Computed values

According to MS1, Sc3VO4Cl4 (Fmm2) (remark: doubtful) has a hole eff. mass (directional harmonic avg.) of 7.961 mₑ.